Compound & Symmetry & Case & Method & Remark & Result \\
\hline
InAlBP₃ & Cm & - & PBEsol & - & lowest optical-branch frequency at the BZ center (negative for an imaginary mode) 86.16 cm⁻¹ \\
YBaCuFeO5 & P4mm & +2% uniaxial strain along [001] & PBEsol & not the ground state & lowest optical-branch frequency at the BZ center (negative for an imaginary mode) 84.74 cm⁻¹ \\
Cs2BaZn2Se3S & Cm & - & HSE06 & - & lowest optical-branch frequency at the BZ center (negative for an imaginary mode) 38.84 cm⁻¹ \\
hexagonal Ni₃Sn & - & ε_biax = +0.8% in the (0001) plane & PBEsol & - & lowest optical-branch frequency at the BZ center (negative for an imaginary mode) 98.87 cm⁻¹ \\
chalcopyrite-type CuPN₂ & - & ε_biax = -1.6% in the (110) plane & PBEsol & - & lowest optical-branch frequency at the BZ center (negative for an imaginary mode) 112.0 cm⁻¹; mean electronic dielectric constant ε∞ 6.845; direction-averaged n(0) 2.616 \\
Hg₂Pd₃ & C2/m & - & HSE06 & - & lowest optical-branch frequency at the BZ center (negative for an imaginary mode) 81.80 cm⁻¹ \\
Cs₂Cd₃Zr₂S₈ & P1̄ & - & PBEsol & - & lowest optical-branch frequency at the BZ center (negative for an imaginary mode) 18.78 cm⁻¹; mean electronic dielectric constant ε∞ 5.173; direction-averaged n(0) 2.274 \\
Be2Mg2STe3 & P-4m2 & - & MACE-MPA-0+D3(BJ) (machine-learned potential) & - & lowest optical-branch frequency at the BZ center (negative for an imaginary mode) 14.94 cm⁻¹ \\